Computed values

According to r2SCAN, LaSrNaBr<sub>6</sub> (P3) has a formation energy of -2.36 eV atom⁻¹.
According to MACE-MPA-0 (machine-learned potential), Al<sub>6</sub>CrTi (P4/mmm) has a formation energy of -0.26 eV atom⁻¹.
According to PBEsol, CrLiSe<sub>2</sub> (P-3m1) has a formation energy of -0.82 eV atom⁻¹.
At the PBEsol level, Ga<sub>8</sub>As<sub>3</sub>Sb<sub>5</sub> (P3m1) shows a formation energy of -0.15 eV atom⁻¹.
At the LDA level, ZnNi<sub>2</sub>Si<sub>2</sub> (C2/m) shows a formation energy of -0.32 eV atom⁻¹.
According to r2SCAN, Ru<sub>5</sub>ZrSi<sub>4</sub> (P4/mmm) has a formation energy of -0.63 eV atom⁻¹.
At the PET-OMat-S (machine-learned potential) level, Bi<sub>5</sub>Cu<sub>4</sub>U<sub>2</sub> (I4/mmm) (remark: not the ground state) shows a formation energy of 0.13 eV atom⁻¹.
At the HSE06 level, Au<sub>2</sub>Ca<sub>4</sub>O (P2<sub>1</sub>/m) (remark: doubtful: it includes the strain energy of another functional's geometry) shows a formation energy of -1.21 eV atom⁻¹.
At the RPA@r2SCAN level, Mo<sub>2</sub>Ti<sub>3</sub> (R-3m) shows a formation energy of -0.07 eV atom⁻¹.
According to HSE06, AgLi<sub>3</sub>I<sub>4</sub> (Pc) has a formation energy of -1.19 eV atom⁻¹.
According to PBEsol, TiSTe (I2<sub>1</sub>2<sub>1</sub>2<sub>1</sub>) has a formation energy of -0.66 eV atom⁻¹.
According to vdW-DF3-opt2, KAsSeTe (R3m) (remark: doubtful: it includes the strain energy of another functional's geometry) has a formation energy of -0.50 eV atom⁻¹.
At the rev-vdW-DF2 level, Zr<sub>3</sub>S<sub>2</sub>Se<sub>2</sub>Te<sub>2</sub> (P3m1) (P3m1 site ordering, fraction of unlike pairs = 17%) shows a formation energy of -1.32 eV atom⁻¹.
At the r2SCAN+SOC level, PbSnIn<sub>2</sub>Ag<sub>8</sub>Sb<sub>4</sub> (Cmmm) shows a formation energy of 0.17 eV atom⁻¹.
According to PBEsol, Y<sub>2</sub>SbO<sub>2</sub> (I4/mmm) has a formation energy of -2.82 eV atom⁻¹.
According to LDA, Cu<sub>2</sub>MgSiS<sub>4</sub> (I-42m) has a formation energy of -0.89 eV atom⁻¹.